Relaxed structures from a DFT study of an adlayer of atomic C on Al-terminated Ni2Al3(10-11)

They can include metastable forms and reference structures, such as a clean host or a free molecule. Learned potentials proposed many of the starting structures, and made any amorphous part.

A slab (Al60C7Ni30), relaxed in rev-vdW-DF2 with the first 50 atoms held:
97
Lattice="11.7163 0 0 -5.5533 10.3166 0 0 0 22.5" pbc="T T F"
Al 5.361 1.13 6
Al 1.908 3.193 6
Al -1.546 5.256 6
Al 6.716 7.32 6
Al 3.262 9.383 6
Al 2.685 0.572 6.107
Al 8.154 1.882 6.054
Al -0.769 2.635 6.107
Al 4.7 3.946 6.054
Al 7.493 4.698 6.107
Al 1.246 6.009 6.054
Al 4.039 6.762 6.107
Al -2.208 8.072 6.054
Al 0.585 8.825 6.107
Al 6.055 10.136 6.054
Ni 9.837 0.777 7.418
Ni 6.383 2.841 7.418
Ni 2.929 4.904 7.418
Ni -0.524 6.967 7.418
Ni -3.978 9.031 7.418
Ni 7.162 0.221 7.528
Ni 3.708 2.284 7.528
Ni 0.254 4.348 7.528
Ni -3.2 6.411 7.528
Ni 5.063 8.474 7.528
Al 2.598 0.427 8.839
Al -0.856 2.49 8.839
Al 7.407 4.553 8.839
Al 3.953 6.617 8.839
Al 0.499 8.68 8.839
Al 5.391 1.179 8.892
Al 8.184 1.932 8.946
Al 1.937 3.243 8.892
Al 4.73 3.995 8.946
Al -1.517 5.306 8.892
Al 1.276 6.059 8.946
Al 6.746 7.369 8.892
Al -2.178 8.122 8.946
Al 3.292 9.433 8.892
Al 6.085 10.185 8.946
Ni 7.074 0.074 10.257
Ni 3.62 2.138 10.257
Ni 0.166 4.201 10.257
Ni -3.287 6.264 10.257
Ni 4.975 8.328 10.257
Ni 0.945 1.582 10.366
Ni 9.207 3.645 10.366
Ni 5.753 5.708 10.366
Ni 2.299 7.771 10.366
Ni -1.155 9.835 10.366
Al 1.219 5.905 11.646
Al 2.595 0.414 11.65
Al 8.092 1.797 11.659
Al -0.854 2.535 11.7
Al 4.621 3.845 11.666
Al 7.427 4.548 11.709
Al 3.942 6.648 11.717
Al -2.244 7.928 11.685
Al 0.556 8.735 11.716
Al 5.98 10.03 11.661
Al 5.425 1.241 11.801
Al 1.955 3.282 11.763
Al -1.48 5.327 11.843
Al 6.776 7.424 11.755
Al 3.323 9.48 11.776
Ni 0.896 1.411 13.002
Ni 5.678 5.57 12.951
Ni -1.285 9.687 12.981
Ni 2.96 4.941 13.086
Ni 9.967 0.883 13.192
Ni 9.045 3.469 13.198
Ni -0.344 7.104 13.204
Ni 2.231 7.568 13.232
Ni -3.986 9.116 13.165
Ni 6.371 2.969 13.325
Al 8.135 1.698 14.493
Al -0.664 2.689 14.509
Al 3.314 9.388 14.542
Al 2.563 0.419 14.649
Al 7.5 4.92 14.607
Al -1.586 5.349 14.638
Al 1.14 5.705 14.563
Al -2.13 8.071 14.641
Al 0.529 8.904 14.645
Al 6.96 7.429 14.732
Al 6.047 10.163 14.681
Al 5.552 1.109 14.75
Al 4.757 4.076 14.776
Al 3.852 6.546 14.825
C 5.717 5.895 14.905
C 7.267 0.089 15.134
C 1.028 1.55 15.076
C 2.916 4.741 15.133
C -1.276 9.9 15.055
C -3.087 6.462 15.208
C -0.103 4.378 15.365
Al 1.562 3.4 15.569

A slab (Al60C7Ni30), relaxed in rev-vdW-DF2 with the first 50 atoms held:
97
Lattice="11.7163 0 0 -5.5533 10.3166 0 0 0 22.5" pbc="T T F"
Al 5.361 1.13 6
Al 1.908 3.193 6
Al -1.546 5.256 6
Al 6.716 7.32 6
Al 3.262 9.383 6
Al 2.685 0.572 6.107
Al 8.154 1.882 6.054
Al -0.769 2.635 6.107
Al 4.7 3.946 6.054
Al 7.493 4.698 6.107
Al 1.246 6.009 6.054
Al 4.039 6.762 6.107
Al -2.208 8.072 6.054
Al 0.585 8.825 6.107
Al 6.055 10.136 6.054
Ni 9.837 0.777 7.418
Ni 6.383 2.841 7.418
Ni 2.929 4.904 7.418
Ni -0.524 6.967 7.418
Ni -3.978 9.031 7.418
Ni 7.162 0.221 7.528
Ni 3.708 2.284 7.528
Ni 0.254 4.348 7.528
Ni -3.2 6.411 7.528
Ni 5.063 8.474 7.528
Al 2.598 0.427 8.839
Al -0.856 2.49 8.839
Al 7.407 4.553 8.839
Al 3.953 6.617 8.839
Al 0.499 8.68 8.839
Al 5.391 1.179 8.892
Al 8.184 1.932 8.946
Al 1.937 3.243 8.892
Al 4.73 3.995 8.946
Al -1.517 5.306 8.892
Al 1.276 6.059 8.946
Al 6.746 7.369 8.892
Al -2.178 8.122 8.946
Al 3.292 9.433 8.892
Al 6.085 10.185 8.946
Ni 7.074 0.074 10.257
Ni 3.62 2.138 10.257
Ni 0.166 4.201 10.257
Ni -3.287 6.264 10.257
Ni 4.975 8.328 10.257
Ni 0.945 1.582 10.366
Ni 9.207 3.645 10.366
Ni 5.753 5.708 10.366
Ni 2.299 7.771 10.366
Ni -1.155 9.835 10.366
Al 7.412 4.566 11.646
Al 1.179 5.916 11.643
Al 2.58 0.418 11.696
Al 8.088 1.769 11.663
Al -0.819 2.537 11.7
Al 4.61 3.832 11.665
Al 3.983 6.675 11.71
Al -2.247 7.962 11.652
Al 0.551 8.73 11.75
Al 5.996 10.043 11.655
Al 5.401 1.208 11.791
Al -1.482 5.349 11.778
Al 6.782 7.429 11.791
Al 3.317 9.476 11.809
Al 1.948 3.26 11.851
Ni 9.07 3.528 13.025
Ni 5.679 5.518 12.99
Ni 6.464 2.929 13.11
Ni -0.473 7.064 13.096
Ni -1.256 9.654 13.077
Ni 9.882 0.968 13.167
Ni 0.829 1.362 13.172
Ni 2.993 5.066 13.199
Ni 2.183 7.547 13.161
Ni -3.896 9.072 13.332
Al 2.809 0.646 14.447
Al -0.787 2.751 14.545
Al 5.818 10.025 14.489
Al 5.45 1.171 14.572
Al 2.072 3.167 14.639
Al 4.706 3.847 14.611
Al 1.088 5.847 14.585
Al -2.23 7.98 14.6
Al 3.129 9.45 14.559
Al 8.1 1.802 14.686
Al 7.382 4.462 14.714
Al 4.068 6.699 14.68
Al 6.517 7.457 14.695
Al 0.51 8.78 14.688
C 5.81 5.592 15.029
C 9.15 3.717 15.082
C 4.804 8.48 15.104
C 7.064 0.143 15.199
C 3.773 2.185 15.163
C -0.603 7.008 15.177
C 0.483 4.089 15.302
Al -1.172 5.11 15.547

A slab (Al60C7Ni30), relaxed in rev-vdW-DF2 with the first 50 atoms held:
97
Lattice="11.7163 0 0 -5.5533 10.3166 0 0 0 22.5" pbc="T T F"
Al 5.361 1.13 6
Al 1.908 3.193 6
Al -1.546 5.256 6
Al 6.716 7.32 6
Al 3.262 9.383 6
Al 2.685 0.572 6.107
Al 8.154 1.882 6.054
Al -0.769 2.635 6.107
Al 4.7 3.946 6.054
Al 7.493 4.698 6.107
Al 1.246 6.009 6.054
Al 4.039 6.762 6.107
Al -2.208 8.072 6.054
Al 0.585 8.825 6.107
Al 6.055 10.136 6.054
Ni 9.837 0.777 7.418
Ni 6.383 2.841 7.418
Ni 2.929 4.904 7.418
Ni -0.524 6.967 7.418
Ni -3.978 9.031 7.418
Ni 7.162 0.221 7.528
Ni 3.708 2.284 7.528
Ni 0.254 4.348 7.528
Ni -3.2 6.411 7.528
Ni 5.063 8.474 7.528
Al 2.598 0.427 8.839
Al -0.856 2.49 8.839
Al 7.407 4.553 8.839
Al 3.953 6.617 8.839
Al 0.499 8.68 8.839
Al 5.391 1.179 8.892
Al 8.184 1.932 8.946
Al 1.937 3.243 8.892
Al 4.73 3.995 8.946
Al -1.517 5.306 8.892
Al 1.276 6.059 8.946
Al 6.746 7.369 8.892
Al -2.178 8.122 8.946
Al 3.292 9.433 8.892
Al 6.085 10.185 8.946
Ni 7.074 0.074 10.257
Ni 3.62 2.138 10.257
Ni 0.166 4.201 10.257
Ni -3.287 6.264 10.257
Ni 4.975 8.328 10.257
Ni 0.945 1.582 10.366
Ni 9.207 3.645 10.366
Ni 5.753 5.708 10.366
Ni 2.299 7.771 10.366
Ni -1.155 9.835 10.366
Al 8.066 1.803 11.627
Al 4.672 3.83 11.627
Al 1.155 5.886 11.639
Al -2.269 7.97 11.63
Al 5.99 9.997 11.639
Al 2.646 0.455 11.692
Al -0.851 2.525 11.684
Al 7.433 4.597 11.702
Al 3.981 6.637 11.684
Al 0.501 8.736 11.692
Al 1.96 3.29 11.822
Al 3.322 9.475 11.822
Al 5.402 1.197 11.86
Al -1.509 5.312 11.854
Al 6.747 7.38 11.854
Ni 0.824 1.367 12.971
Ni 2.167 7.563 12.971
Ni 9.905 0.883 13.155
Ni 6.463 2.973 13.181
Ni 9.113 3.404 13.172
Ni 2.991 5.014 13.155
Ni 5.586 5.511 13.172
Ni -0.462 7.097 13.157
Ni -3.893 9.147 13.157
Ni -1.287 9.613 13.21
Al 8.039 1.616 14.432
Al 4.52 3.718 14.432
Al 7.517 4.739 14.45
Al -2.345 7.841 14.476
Al 2.653 0.595 14.619
Al -0.727 2.647 14.595
Al -1.547 5.267 14.63
Al 1.166 5.818 14.617
Al 4.03 6.804 14.595
Al 6.726 7.324 14.63
Al 0.621 8.808 14.619
Al 5.924 9.974 14.617
Al 5.362 1.132 14.665
C 0.784 1.329 14.934
Al 1.857 3.115 14.946
C 2.154 7.511 14.934
Al 3.217 9.301 14.946
C 7.058 0.141 15.215
C 3.687 2.155 15.215
C 0.154 4.282 15.224
C -3.275 6.286 15.174
C 5.052 8.356 15.224

A slab (Al60C10Ni30), relaxed in rev-vdW-DF2 with the first 50 atoms held:
100
Lattice="11.7163 0 0 -5.5533 10.3166 0 0 0 22.5" pbc="T T F"
Al 5.361 1.13 6
Al 1.908 3.193 6
Al -1.546 5.256 6
Al 6.716 7.32 6
Al 3.262 9.383 6
Al 2.685 0.572 6.107
Al 8.154 1.882 6.054
Al -0.769 2.635 6.107
Al 4.7 3.946 6.054
Al 7.493 4.698 6.107
Al 1.246 6.009 6.054
Al 4.039 6.762 6.107
Al -2.208 8.072 6.054
Al 0.585 8.825 6.107
Al 6.055 10.136 6.054
Ni 9.837 0.777 7.418
Ni 6.383 2.841 7.418
Ni 2.929 4.904 7.418
Ni -0.524 6.967 7.418
Ni -3.978 9.031 7.418
Ni 7.162 0.221 7.528
Ni 3.708 2.284 7.528
Ni 0.254 4.348 7.528
Ni -3.2 6.411 7.528
Ni 5.063 8.474 7.528
Al 2.598 0.427 8.839
Al -0.856 2.49 8.839
Al 7.407 4.553 8.839
Al 3.953 6.617 8.839
Al 0.499 8.68 8.839
Al 5.391 1.179 8.892
Al 8.184 1.932 8.946
Al 1.937 3.243 8.892
Al 4.73 3.995 8.946
Al -1.517 5.306 8.892
Al 1.276 6.059 8.946
Al 6.746 7.369 8.892
Al -2.178 8.122 8.946
Al 3.292 9.433 8.892
Al 6.085 10.185 8.946
Ni 7.074 0.074 10.257
Ni 3.62 2.138 10.257
Ni 0.166 4.201 10.257
Ni -3.287 6.264 10.257
Ni 4.975 8.328 10.257
Ni 0.945 1.582 10.366
Ni 9.207 3.645 10.366
Ni 5.753 5.708 10.366
Ni 2.299 7.771 10.366
Ni -1.155 9.835 10.366
Al 8.015 1.818 11.623
Al 4.636 3.843 11.62
Al 1.204 5.85 11.647
Al 3.95 6.607 11.624
Al 6.006 10.041 11.616
Al 2.59 0.46 11.739
Al -0.837 2.46 11.708
Al 7.486 4.64 11.721
Al -2.299 7.91 11.662
Al 0.501 8.694 11.68
Al 1.96 3.267 11.755
Al -1.466 5.332 11.753
Al 3.319 9.473 11.846
Al 5.39 1.218 11.877
Al 6.675 7.459 11.962
Ni 9.176 3.377 13.017
Ni 2.185 7.553 12.961
Ni -1.312 9.579 12.976
Ni 3.041 4.987 13.128
Ni 5.657 5.517 13.054
Ni -0.377 7 13.142
Ni 0.736 1.302 13.16
Ni 6.388 3.14 13.159
Ni -3.8 9.129 13.283
Ni 9.727 0.869 13.385
C 5.94 7.54 14.113
Al 7.552 1.615 14.433
Al -1.192 5.122 14.442
Al 4.059 6.811 14.431
Al 5.615 9.495 14.442
Al 1.963 3.251 14.454
Al 1.349 5.895 14.73
Al 0.547 8.562 14.66
Al 4.817 0.784 14.818
C 9.275 2.505 14.801
Al 4.491 3.825 14.775
C 6.348 4.33 14.771
Al -2.042 7.594 14.805
C -2.176 9.511 14.75
Al 2.891 9.516 14.844
C 0.391 0.805 15.04
Al 7.07 6.244 14.967
C 2.373 7.614 15.03
C 6.637 0.079 15.127
C 0.4 4.216 15.226
Al 2.288 0.694 15.305
C 3.501 2.229 15.257
Al -0.556 2.506 15.263
Al 8.23 4.086 15.273
C -2.791 5.908 15.39

A slab (Al60C10Ni30), relaxed in rev-vdW-DF2 with the first 50 atoms held:
100
Lattice="11.7163 0 0 -5.5533 10.3166 0 0 0 22.5" pbc="T T F"
Al 5.361 1.13 6
Al 1.908 3.193 6
Al -1.546 5.256 6
Al 6.716 7.32 6
Al 3.262 9.383 6
Al 2.685 0.572 6.107
Al 8.154 1.882 6.054
Al -0.769 2.635 6.107
Al 4.7 3.946 6.054
Al 7.493 4.698 6.107
Al 1.246 6.009 6.054
Al 4.039 6.762 6.107
Al -2.208 8.072 6.054
Al 0.585 8.825 6.107
Al 6.055 10.136 6.054
Ni 9.837 0.777 7.418
Ni 6.383 2.841 7.418
Ni 2.929 4.904 7.418
Ni -0.524 6.967 7.418
Ni -3.978 9.031 7.418
Ni 7.162 0.221 7.528
Ni 3.708 2.284 7.528
Ni 0.254 4.348 7.528
Ni -3.2 6.411 7.528
Ni 5.063 8.474 7.528
Al 2.598 0.427 8.839
Al -0.856 2.49 8.839
Al 7.407 4.553 8.839
Al 3.953 6.617 8.839
Al 0.499 8.68 8.839
Al 5.391 1.179 8.892
Al 8.184 1.932 8.946
Al 1.937 3.243 8.892
Al 4.73 3.995 8.946
Al -1.517 5.306 8.892
Al 1.276 6.059 8.946
Al 6.746 7.369 8.892
Al -2.178 8.122 8.946
Al 3.292 9.433 8.892
Al 6.085 10.185 8.946
Ni 7.074 0.074 10.257
Ni 3.62 2.138 10.257
Ni 0.166 4.201 10.257
Ni -3.287 6.264 10.257
Ni 4.975 8.328 10.257
Ni 0.945 1.582 10.366
Ni 9.207 3.645 10.366
Ni 5.753 5.708 10.366
Ni 2.299 7.771 10.366
Ni -1.155 9.835 10.366
Al 8.023 1.82 11.624
Al 4.625 3.85 11.624
Al 1.259 5.867 11.643
Al 3.952 6.633 11.632
Al 5.948 10.069 11.629
Al 2.569 0.418 11.718
Al -0.795 2.494 11.706
Al 7.472 4.61 11.728
Al -2.267 7.902 11.667
Al 0.515 8.735 11.719
Al 1.984 3.263 11.765
Al -1.447 5.343 11.762
Al 6.693 7.409 11.849
Al 3.313 9.489 11.791
Al 5.376 1.229 11.85
Ni 9.206 3.412 12.989
Ni -1.38 9.593 13.02
Ni 0.828 1.296 13.134
Ni 3.067 5.037 13.131
Ni 5.668 5.489 13.063
Ni 2.215 7.62 13.08
Ni 6.358 3.095 13.239
Ni -0.285 6.998 13.167
Ni -3.953 8.98 13.241
Ni 9.801 0.941 13.254
C 6.218 7.736 14.02
Al 7.733 1.606 14.422
Al -1.152 5.086 14.436
Al 4.271 7.214 14.425
Al 2.06 3.151 14.479
Al 2.964 9.483 14.5
Al 5.677 9.675 14.509
Al 5.097 0.943 14.732
C 6.386 4.401 14.736
Al -2.131 7.617 14.673
Al 0.327 8.752 14.672
C 9.389 2.555 14.796
Al 1.414 5.851 14.82
Al 7.138 6.282 14.915
C 3.377 5.577 15.012
C -1.625 9.472 15.01
C 6.863 0.051 15.126
C 0.703 0.825 15.076
C 0.467 4.162 15.113
C 3.68 2.25 15.217
Al -0.444 2.434 15.194
Al 4.543 3.995 15.183
Al 2.609 0.591 15.286
Al 8.267 4.104 15.251
C -2.732 5.918 15.374

A slab (Al60C10Ni30), relaxed in rev-vdW-DF2 with the first 50 atoms held:
100
Lattice="11.7163 0 0 -5.5533 10.3166 0 0 0 22.5" pbc="T T F"
Al 5.361 1.13 6
Al 1.908 3.193 6
Al -1.546 5.256 6
Al 6.716 7.32 6
Al 3.262 9.383 6
Al 2.685 0.572 6.107
Al 8.154 1.882 6.054
Al -0.769 2.635 6.107
Al 4.7 3.946 6.054
Al 7.493 4.698 6.107
Al 1.246 6.009 6.054
Al 4.039 6.762 6.107
Al -2.208 8.072 6.054
Al 0.585 8.825 6.107
Al 6.055 10.136 6.054
Ni 9.837 0.777 7.418
Ni 6.383 2.841 7.418
Ni 2.929 4.904 7.418
Ni -0.524 6.967 7.418
Ni -3.978 9.031 7.418
Ni 7.162 0.221 7.528
Ni 3.708 2.284 7.528
Ni 0.254 4.348 7.528
Ni -3.2 6.411 7.528
Ni 5.063 8.474 7.528
Al 2.598 0.427 8.839
Al -0.856 2.49 8.839
Al 7.407 4.553 8.839
Al 3.953 6.617 8.839
Al 0.499 8.68 8.839
Al 5.391 1.179 8.892
Al 8.184 1.932 8.946
Al 1.937 3.243 8.892
Al 4.73 3.995 8.946
Al -1.517 5.306 8.892
Al 1.276 6.059 8.946
Al 6.746 7.369 8.892
Al -2.178 8.122 8.946
Al 3.292 9.433 8.892
Al 6.085 10.185 8.946
Ni 7.074 0.074 10.257
Ni 3.62 2.138 10.257
Ni 0.166 4.201 10.257
Ni -3.287 6.264 10.257
Ni 4.975 8.328 10.257
Ni 0.945 1.582 10.366
Ni 9.207 3.645 10.366
Ni 5.753 5.708 10.366
Ni 2.299 7.771 10.366
Ni -1.155 9.835 10.366
Al 8.035 1.818 11.619
Al 4.647 3.837 11.622
Al 1.222 5.86 11.65
Al 3.954 6.62 11.62
Al 5.971 10.056 11.627
Al 2.579 0.416 11.736
Al -0.807 2.477 11.718
Al 7.487 4.627 11.712
Al -2.287 7.912 11.677
Al 0.491 8.714 11.696
Al 1.975 3.266 11.76
Al -1.456 5.341 11.76
Al 3.312 9.488 11.822
Al 5.389 1.217 11.857
Al 6.684 7.421 11.87
Ni 9.207 3.403 13.016
Ni 5.672 5.506 13.046
Ni 2.197 7.591 12.979
Ni 3.073 5.017 13.126
Ni -0.349 7.021 13.15
Ni -1.359 9.576 13.056
Ni 0.805 1.284 13.156
Ni 6.416 3.107 13.158
Ni -3.959 9.013 13.237
Ni 9.8 0.882 13.296
C 6.087 7.639 14.057
Al 7.744 1.671 14.419
Al 4.154 6.906 14.394
Al 2.058 3.224 14.452
Al -1.133 5.098 14.464
Al 5.655 9.584 14.514
C 6.457 4.32 14.739
Al 1.365 5.944 14.745
Al 0.489 8.697 14.742
Al 5.057 0.922 14.816
C 9.433 2.598 14.82
Al 4.574 3.895 14.776
Al -2.008 7.613 14.803
Al 2.966 9.514 14.804
Al 7.163 6.254 14.872
C 2.406 7.631 15.023
C -1.632 9.502 15.027
C 6.83 0.158 15.123
C 0.643 0.775 15.064
C 3.636 2.257 15.214
Al -0.396 2.465 15.245
C 0.506 4.215 15.21
Al 2.557 0.606 15.271
Al 8.312 4.115 15.37
C -2.723 5.932 15.42

A slab (Al60C12Ni30), relaxed in rev-vdW-DF2 with the first 50 atoms held:
102
Lattice="11.7163 0 0 -5.5533 10.3166 0 0 0 22.5" pbc="T T F"
Al 5.361 1.13 6
Al 1.908 3.193 6
Al -1.546 5.256 6
Al 6.716 7.32 6
Al 3.262 9.383 6
Al 2.685 0.572 6.107
Al 8.154 1.882 6.054
Al -0.769 2.635 6.107
Al 4.7 3.946 6.054
Al 7.493 4.698 6.107
Al 1.246 6.009 6.054
Al 4.039 6.762 6.107
Al -2.208 8.072 6.054
Al 0.585 8.825 6.107
Al 6.055 10.136 6.054
Ni 9.837 0.777 7.418
Ni 6.383 2.841 7.418
Ni 2.929 4.904 7.418
Ni -0.524 6.967 7.418
Ni -3.978 9.031 7.418
Ni 7.162 0.221 7.528
Ni 3.708 2.284 7.528
Ni 0.254 4.348 7.528
Ni -3.2 6.411 7.528
Ni 5.063 8.474 7.528
Al 2.598 0.427 8.839
Al -0.856 2.49 8.839
Al 7.407 4.553 8.839
Al 3.953 6.617 8.839
Al 0.499 8.68 8.839
Al 5.391 1.179 8.892
Al 8.184 1.932 8.946
Al 1.937 3.243 8.892
Al 4.73 3.995 8.946
Al -1.517 5.306 8.892
Al 1.276 6.059 8.946
Al 6.746 7.369 8.892
Al -2.178 8.122 8.946
Al 3.292 9.433 8.892
Al 6.085 10.185 8.946
Ni 7.074 0.074 10.257
Ni 3.62 2.138 10.257
Ni 0.166 4.201 10.257
Ni -3.287 6.264 10.257
Ni 4.975 8.328 10.257
Ni 0.945 1.582 10.366
Ni 9.207 3.645 10.366
Ni 5.753 5.708 10.366
Ni 2.299 7.771 10.366
Ni -1.155 9.835 10.366
Al 8.039 1.787 11.626
Al 3.919 6.56 11.569
Al -2.236 7.926 11.626
Al 5.999 10.043 11.577
Al 2.552 0.453 11.704
Al -0.81 2.462 11.704
Al 1.971 3.3 11.732
Al 4.618 3.843 11.656
Al 7.475 4.592 11.723
Al 1.195 5.888 11.656
Al 0.5 8.758 11.723
Al 5.393 1.243 11.79
Al -1.462 5.338 11.79
Al 6.715 7.403 11.877
Al 3.336 9.421 11.877
Ni 9.202 3.35 12.995
Ni -1.412 9.691 12.995
Ni 0.76 1.272 13.132
Ni 5.664 5.484 13.074
Ni 2.145 7.587 13.074
Ni 6.384 3.061 13.228
Ni 3.03 5.072 13.166
Ni -0.33 7.072 13.229
Ni 9.757 0.86 13.262
Ni -3.867 8.997 13.264
C 6.356 7.621 14.048
C 3.698 9.209 14.049
Al 4.355 7.29 14.305
Al 1.902 3.183 14.381
Al 5.693 9.529 14.429
Al 5.003 1.372 14.479
Al 7.683 1.414 14.47
Al -1.163 5.054 14.479
Al -2.394 7.435 14.472
C 9.303 2.429 14.797
C 6.283 4.307 14.78
C 0.816 7.574 14.78
C -2.27 9.342 14.797
C 3.416 5.719 14.989
C 0.477 0.797 15.059
Al 7.037 6.144 15.09
Al -0.376 9.098 15.149
Al 2.075 9.108 15.092
C 3.466 2.327 15.231
Al 4.414 4.044 15.215
Al 8.19 3.979 15.151
C 0.407 4.154 15.231
Al 1.469 5.803 15.215
C 6.417 0.277 15.35
Al 2.405 0.672 15.278
Al -0.547 2.436 15.278
C -2.797 5.78 15.35

A slab (Al60C12Ni30), relaxed in rev-vdW-DF2 with the first 50 atoms held:
102
Lattice="11.7163 0 0 -5.5533 10.3166 0 0 0 22.5" pbc="T T F"
Al 5.361 1.13 6
Al 1.908 3.193 6
Al -1.546 5.256 6
Al 6.716 7.32 6
Al 3.262 9.383 6
Al 2.685 0.572 6.107
Al 8.154 1.882 6.054
Al -0.769 2.635 6.107
Al 4.7 3.946 6.054
Al 7.493 4.698 6.107
Al 1.246 6.009 6.054
Al 4.039 6.762 6.107
Al -2.208 8.072 6.054
Al 0.585 8.825 6.107
Al 6.055 10.136 6.054
Ni 9.837 0.777 7.418
Ni 6.383 2.841 7.418
Ni 2.929 4.904 7.418
Ni -0.524 6.967 7.418
Ni -3.978 9.031 7.418
Ni 7.162 0.221 7.528
Ni 3.708 2.284 7.528
Ni 0.254 4.348 7.528
Ni -3.2 6.411 7.528
Ni 5.063 8.474 7.528
Al 2.598 0.427 8.839
Al -0.856 2.49 8.839
Al 7.407 4.553 8.839
Al 3.953 6.617 8.839
Al 0.499 8.68 8.839
Al 5.391 1.179 8.892
Al 8.184 1.932 8.946
Al 1.937 3.243 8.892
Al 4.73 3.995 8.946
Al -1.517 5.306 8.892
Al 1.276 6.059 8.946
Al 6.746 7.369 8.892
Al -2.178 8.122 8.946
Al 3.292 9.433 8.892
Al 6.085 10.185 8.946
Ni 7.074 0.074 10.257
Ni 3.62 2.138 10.257
Ni 0.166 4.201 10.257
Ni -3.287 6.264 10.257
Ni 4.975 8.328 10.257
Ni 0.945 1.582 10.366
Ni 9.207 3.645 10.366
Ni 5.753 5.708 10.366
Ni 2.299 7.771 10.366
Ni -1.155 9.835 10.366
Al 8.07 1.774 11.641
Al 4.637 3.797 11.606
Al 7.403 4.563 11.621
Al 2.619 0.387 11.7
Al -0.782 2.575 11.727
Al 1.22 5.875 11.658
Al 3.974 6.696 11.719
Al -2.308 7.99 11.663
Al 0.479 8.674 11.703
Al 5.925 10.042 11.692
Al 5.419 1.207 11.756
Al 1.984 3.28 11.77
Al 6.762 7.397 11.803
Al 3.302 9.495 11.824
Al -1.565 5.37 11.922
Ni 0.943 1.288 13.04
Ni 9.048 3.43 13.006
Ni 5.607 5.447 12.992
Ni 6.446 2.974 13.099
Ni 3.098 5.005 13.15
Ni 2.096 7.634 13.079
Ni -1.264 9.603 13.069
Ni 9.875 1.046 13.152
Ni -0.384 6.975 13.278
Ni -4.064 9.115 13.296
C -1.913 5.87 14.084
Al 7.822 5.697 14.432
Al 5.585 7.266 14.393
Al 5.38 1.065 14.477
Al 2.305 3.092 14.472
Al 1.217 5.519 14.576
C 4.246 5.654 14.614
Al 3.2 9.852 14.594
C 9.773 2.378 14.658
C 6.955 3.937 14.71
Al -2.334 7.82 14.679
C 1.115 0.502 14.871
Al -1.196 4.247 14.876
C 1.392 7.405 14.953
C 7.445 7.664 14.961
Al -0.096 2.009 15.135
Al 7.902 2.199 15.081
Al 4.99 3.907 15.059
C -1.304 9.447 15.054
C 7.11 0.431 15.244
C 3.948 2.268 15.176
Al 2.988 0.575 15.321
C 0.658 3.824 15.297
Al 3.283 7.2 15.377
C 4.544 8.678 15.389
Al 0.567 9.07 15.368
Al 6.392 9.256 15.579

A slab (Al60C12Ni30), relaxed in rev-vdW-DF2 with the first 50 atoms held:
102
Lattice="11.7163 0 0 -5.5533 10.3166 0 0 0 22.5" pbc="T T F"
Al 5.361 1.13 6
Al 1.908 3.193 6
Al -1.546 5.256 6
Al 6.716 7.32 6
Al 3.262 9.383 6
Al 2.685 0.572 6.107
Al 8.154 1.882 6.054
Al -0.769 2.635 6.107
Al 4.7 3.946 6.054
Al 7.493 4.698 6.107
Al 1.246 6.009 6.054
Al 4.039 6.762 6.107
Al -2.208 8.072 6.054
Al 0.585 8.825 6.107
Al 6.055 10.136 6.054
Ni 9.837 0.777 7.418
Ni 6.383 2.841 7.418
Ni 2.929 4.904 7.418
Ni -0.524 6.967 7.418
Ni -3.978 9.031 7.418
Ni 7.162 0.221 7.528
Ni 3.708 2.284 7.528
Ni 0.254 4.348 7.528
Ni -3.2 6.411 7.528
Ni 5.063 8.474 7.528
Al 2.598 0.427 8.839
Al -0.856 2.49 8.839
Al 7.407 4.553 8.839
Al 3.953 6.617 8.839
Al 0.499 8.68 8.839
Al 5.391 1.179 8.892
Al 8.184 1.932 8.946
Al 1.937 3.243 8.892
Al 4.73 3.995 8.946
Al -1.517 5.306 8.892
Al 1.276 6.059 8.946
Al 6.746 7.369 8.892
Al -2.178 8.122 8.946
Al 3.292 9.433 8.892
Al 6.085 10.185 8.946
Ni 7.074 0.074 10.257
Ni 3.62 2.138 10.257
Ni 0.166 4.201 10.257
Ni -3.287 6.264 10.257
Ni 4.975 8.328 10.257
Ni 0.945 1.582 10.366
Ni 9.207 3.645 10.366
Ni 5.753 5.708 10.366
Ni 2.299 7.771 10.366
Ni -1.155 9.835 10.366
Al 4.598 3.82 11.606
Al 1.19 5.884 11.641
Al 3.963 6.617 11.621
Al 2.553 0.426 11.7
Al 8.048 1.795 11.658
Al -0.852 2.469 11.703
Al 7.465 4.609 11.717
Al -2.228 7.914 11.692
Al 0.539 8.785 11.728
Al 6.029 10.008 11.663
Al 5.402 1.238 11.77
Al 1.947 3.28 11.757
Al -1.467 5.345 11.824
Al 6.763 7.397 11.803
Al 3.37 9.421 11.922
Ni 5.594 5.456 12.992
Ni 2.186 7.529 13.007
Ni -1.412 9.695 13.04
Ni 0.791 1.375 13.069
Ni 9.181 3.401 13.079
Ni 3.018 5.023 13.099
Ni 6.39 3.037 13.151
Ni -0.306 7.128 13.152
Ni 9.778 0.903 13.277
Ni -3.864 8.996 13.298
C 3.974 9.351 14.085
Al 7.203 6.3 14.393
Al 4.76 7.523 14.437
Al 5.082 1.432 14.473
Al 1.84 3.179 14.477
Al 7.735 1.621 14.573
C 6.417 4.356 14.614
Al -1.106 5.425 14.595
C 3.62 5.928 14.712
C 0.913 7.669 14.658
Al 5.891 9.904 14.677
Al 2.204 9.212 14.876
C -2.188 9.473 14.869
C 9.311 2.671 14.954
C 6.672 8.126 14.963
C 0.672 1.267 15.054
Al 4.526 4.183 15.059
Al 1.642 5.937 15.081
Al -0.288 9.12 15.136
C 3.578 2.488 15.176
C 0.46 4.401 15.242
C 6.506 0.328 15.296
Al 2.542 0.84 15.32
Al -0.548 2.735 15.366
Al 8.234 4.24 15.377
C -2.777 6.051 15.389
Al -3.144 7.952 15.581
